Simulation summary

crystal, space group, system, functional, remark, result, experiment
GaAl2PSb2 (010), Cm, 10.5 Å thick layer, r²SCAN, -, E_vac − E_CBM 4.23 eV, -
Ba2Au3Sn4Ge, P-4m2, "neutral Au vacancy (5-fold site), 30-atom cell, chemical potentials of the pure elements", r²SCAN+rVV10+SOC, doubtful: it includes the strain energy of another functional's geometry, formation energy E_f 1.55 eV, -
Co2Ga2Sn, P-3m1, "(0001) surface, 4.9 Å film", r²SCAN+rVV10, -, mean density of states in a window of roughly ±0.2 eV centred on E_F 0.590 states/eV per atom, -
PbNbF6, Fm-3m, -, r²SCAN, -, a-axis lattice constant 8.874 Å; crystal density 3.935 g/cm3; avg. NN distance r_NN 2.039 Å; closest atom–atom distance 1.979 Å, -
Bi2Si3O9, P63/m, "Gd substituting for Bi, 1 in 4", HSE, -, substitution energy -5.82 eV, -
CaGa2Sn (001), Pnma, 11.3 Å thick layer, HISS, -, work function φ 4.26 eV, -
CaY2Te3, Immm, -, PET-MAD-S 1.6 (machine-learned potential), -, lowest optical-branch frequency at the BZ center (negative for an imaginary mode) 12.98 1/cm, -
tungsten dioxide (111), Fm-3m, 14.1 Å thick layer, GGA-PBEsol, -, work function φ 3.47 eV, WO2 (P21/c): work function 4.95 eV